Simulation summary

transition-state theory on optB88-vdW//r2SCAN+rVV10 predicts that tricarbonyl(cycloheptatriene)molybdenum adsorbed on a full inhibitor layer of aniline (bound by aniline → C6H6N* + ½ H2; 2.6 per nm²), less one molecule per cell, on clean (110) surface of molybdenum (1.54 nm² surface unit cell) (remark: not checked against measurements; the adsorbed molecule has taken so much charge that it has all but reacted; with estimated vibrations) has an Arrhenius E_des for intact molecular desorption at 250 °C of 4.64 eV, a log10[k_des,mol (s⁻¹)] at 150 °C of -34.0, a log10[k_des,mol (s⁻¹)] at 250 °C of -23.4 and a log10[k_des,mol (s⁻¹)] at 350 °C of -16.2.
HSE06 predicts that O vacancy near the amorphous SiO2/amorphous InGaZnO4 interface (at a depth of 3.3 Å in amorphous InGaZnO4 from interface 1, with 1 Ga, 1 In and 2 Zn nearest neighbors) (remark: one site in one model) has a M_tot (spin) for charge state +2 of 0.00 Bohr magnetons and a shortest interatomic distance across the vacant site, Ga-Zn, for charge state q = +2 of 3.01 Å.
binary-encounter-Bethe (BEB) theory on Hartree-Fock orbitals with an ωB97M-V threshold gives gaseous PdI (name: palladium monoiodide) (remark: not checked against measurements; its ionization threshold is unsure; Hartree-Fock's electronic state may differ from DFT's) a peak value of the total electron ionisation cross-section Q_ion of 11.4 Å² and a peak position of the electron-impact ionization cross section of 58 eV.
dielectric-dependent range-separated hybrid r2SCAN predicts that 2% biaxially compressed free-standing ML 2H-WS2 containing one Nb_W defect has a favoured charge state q for EF in the middle of the gap of -1 e, a maximum stable defect charge q_max of 0.00 e and a smallest stable q (signed) of -1 e.
ωB97M-V//r2SCAN+rVV10 gives the reaction O-H* + MoO2Cl2 → O-MoO2Cl* + HCl (first ligand exchange) on anatase TiO2(001) surface hydroxylated with 4.7 singly coordinated (terminal) OH per nm² (surface cell area 1.28 nm²) (remark: r2SCAN+rVV10 missed its lab check on barriers; a more strongly bound state lies off this path) a ΔE‡ (from the adsorbed state) of 0.56 eV and an overall reaction barrier, maximum energy rise from any state to a subsequent state, including product desorption of 0.71 eV.
harmonic transition-state theory on RPBE//rev-vdW-DF2 gives the reaction cyclo[C(CH3)(NCH3)N(CH3)Si]* → SiC(CH3)(NCH3)2* on Ru(10-11) (remark: only an estimate, as no saddle converged; further bonds break past the saddle) a lg(k_rev/s⁻¹) at 300 °C of 5.7.
HISS + one-dimensional multiphonon theory with HSE06 coupling predicts that a fluorine–hydrogen defect pair (F_i–H_i) in Ga1 In1 O4 Zn1 [P2/m] (cation-ordered structure, total magnetic moment 1 μB for q = +1 and 0 μB for q = 0) (remark: the same atoms are lower as another defect; other routes probably dominate; such values missed their lab check badly, and real capture can be far faster) has a direct multiphonon electron capture cross-section at 300 K, charge state +1 of 8.9e-20 cm² and a direct multiphonon-emission cross section for valence-band hole capture at 300 K, q = 0 of 1e-16 cm².
PBEsol on r2SCAN+rVV10 geometries predicts that wurtzite AlN with Mg replacing Al at the 180° domain wall on (21-30) (IDB*, 1 kink/2½ cells, kinks shift with the DW step, ε_biaxial = +4% ⊥ polar axis, q = -1, 1 defect/83 Å² of DW) (remark: not checked against measurements) has a total barrier to moving the same area of domain wall with no defect present of 0.581 eV.
PBEsol on r2SCAN+rVV10 geometries gives perovskite (SrTiO3)_8 containing 6 Sr-site La and 6 Ti-site Al (one quasi-random cell, stress-free, space group Ama2, pseudocubic axes a ≤ b ≤ c) (remark: not checked against measurements) a mean Born effective charge Z*aa of Sr of 2.56 e, a mean Born charge of strontium in the b direction of 2.83 e, a mean Sr Born charge Z* parallel to the c axis of 2.83 e, a mean Born effective charge Z*aa of La of 4.36 e, a mean Born charge of lanthanum in the b direction of 4.34 e and a mean La Born charge Z* parallel to the c axis of 4.34 e.
PBE0-D3(BJ) predicts that the gas-phase reaction PBr3 + H2O → PBr2(OH) + HBr has an absolute wavenumber of the transition state's imaginary normal mode of 339 1/cm, an O···H separation in the TS structure for the bond undergoing scission of 1.060 Å, a P···Br separation in the TS structure for the bond undergoing scission of 3.192 Å, a d(Br-H) of the forming bond in the transition state of 1.859 Å and a d(P-O) of the forming bond in the transition state of 2.000 Å.
CCSD(T)//ωB97X-D3(BJ) gives gaseous TiF2(OH)2 (name: difluorodihydroxotitanium) (remark: not checked against measurements; a large triples correction) a vertical detachment energy of the anion of 1.86 eV.
ωB97M-V//r2SCAN+rVV10 gives the ligand transfer O* + Hacnac → O-H* + acnac* (acnac = 4-iminopent-2-en-2-olate), which hands acnac to a top Zr atom (originally bonded to 6 O) on bare monoclinic ZrO2(-111) (1.33 nm² cell) (remark: not checked against measurements; the barrier may be largely the molecule's release from another site) a barrier height measured from the adsorbed state of 0.49 eV, a transition-state energy relative to the separated reactants of -1.71 eV and a transition-state energy relative to the final state, ETS − EFS of 0.60 eV.
HSE06 ΔSCF on r2SCAN+rVV10 geometries gives a C atom (in C8H19N2OW; bonded to 3 H and C; one of 6 alike) of the adsorbed product of the step O-W(NtBu)2(NMe2)* + H2O → O-W(NtBu)2(OH)* + HNMe2 (earlier: W(NtBu)2(NMe2)2 binds at O-H and loses NMe2 as HNMe2) on low-cristobalite SiO2 (101) facet terminated by single silanols at 4.9/nm² (adsorbate coverage of 0.61 per nm²) (remark: not checked against measurements; the product may have lower forms) a core-level C 1s binding-energy shift (relative to C bonded to 3 H and C in gaseous W(NtBu)2(NMe2)2) of 0.08 eV.
PBEsol + Boltzmann transport with a constant relaxation time gives CeMg2Si2-type BaPd2As2 (r2SCAN-relaxed structure) (remark: the same calculation in r2SCAN missed its lab check on Hall coefficients for a constant mean free path) a low-field Hall coefficient R0 for H ∥ a at T = 295 K of 1.88 ×10⁻¹⁰ m³/C, a low-field ordinary Hall coefficient RH at 295 K for B ∥ c of -1.42 ×10⁻¹⁰ m³/C and an orientationally averaged weak-field ordinary Hall coefficient at 295 K of 0.783 ×10⁻¹⁰ m³/C.
B3LYP-D4/C-PCM predicts that the third intermediate in the aqueous cleavage of the Si-N bond of Si(NH2)2F-NHSiH3 (a cluster model of silicon nitride) by F⁻ (6 further explicit waters, etchant at 1 mol/L, associative path; at this point: adduct) has a r(Si–N_leaving) of 1.738 Å, an interatomic distance between Si and O in the new bond of 1.672 Å and a bond angle between the newly attached and departing groups of 119 °.
PBE0-D3(BJ)//ωB97X-D3(BJ) gives the gas-phase dissociative electron attachment e⁻ + Ag(CNMe) → Ag + CNMe⁻ (as loosely held pieces) (CNMe: methyl isocyanide) (remark: not checked against measurements) a thermochemical threshold Eth(0 K) of 0.63 eV.